Formula; Symmetry; System; Method; Remark; Ionization energy [eV]; expt.
aluminium nitride; -; free-standing 2D crystal; DFT-PBE; -; 5.32; -
CaPbS2; R-3m, #166; (11-20) face, 4.1 Å film; DFT-PBE; -; 4.96; -
ScSbSeTe2; R3m, #160; free-standing 2D crystal, 1 layer; r²SCAN+rVV10; doubtful; 4.53; -
B1 silver(I) chloride; -; (001) face, 11.1 Å film; DFT-PBEsol; -; 5.59; AgCl (Fm-3m): ionisation energy 6 eV (photoemission threshold)
BaCeO2F2; R3m, #160; (11-20) face, 4.1 Å film; HSE03; -; 5.92; -
anatase-type zirconium oxide; -; (110) face, 4.2 Å film; DFT-PBEsol; -; 5.30; -
Zn2SSe; R3m, #160; (11-20) face, 5.8 Å film; PBE0@PBE; -; 6.94; -
Be3CdS2Te2; R3m, #160; (11-20) face, 7.8 Å film; DFT-PBE; -; 5.44; -
alpha-quartz silicon dioxide; P3221, #154; (0001) face, 5.5 Å film; HSE06@PBE; -; 9.64; SiO2 (amorphous): ionisation energy 9.4 eV
KMgBi; P4/nmm, #129; (100) face, 4.9 Å film; DFT (r2SCAN); -; 3.09; -
ZnTiO2Cl2; -; Br substituting for Cl (next to 2 Ti) in a sheet, 1 in 8; SCAN; doubtful; 7.79; -
Al3GaTe2Se2; -; free-standing 2D crystal; PBE0@PBE; doubtful; 5.94; -
hexagonal indium(III) nitride; -; (11-20) face, 9.0 Å film; PBE+D3; -; 5.37; -
HfSSe; P21/m, #11; free-standing 2D crystal, 2 layers; HSE06@PBE; -; 6.22; -
hafnium titanate; Pc, #7; (010) face, 9.4 Å film; DFT-PBE; -; 7.58; -
BiSbSeTe2; P21/m, #11; free-standing 2D crystal, 2 layers; PBE+D3(BJ); -; 4.97; -
InGaNAs; R3m, #160; (11-20) face, 5.4 Å film; DFT (LDA); -; 4.88; -
trigonal LN; -; (11-20) face, 5.1 Å film; HSE06@PBE; -; 7.52; -
tetragonal bismuthyl iodide; P4/nmm, #129; free-standing 2D crystal, 3 layers; PBE+D3(BJ); -; 6.28; -
YInN2; P4/nmm, #129; (100) face, 6.9 Å film; DFT-PBE; -; 3.87; -
GaAlP2; R3m, #160; (11-20) face, 3.9 Å film; LAK; -; 6.19; -
hafnium orthosilicate; Cmmm, #65; (010) face, 6.5 Å film; r²SCAN+D3(BJ)-ATM; -; 7.59; -
Ga4AlP2As3; R3m, #160; (11-20) face, 5.9 Å film; DFT (LDA); -; 5.38; -
ZrSSe; P-3m1, #164; free-standing 2D crystal, 1 layer; rSCAN; doubtful; 6.20; -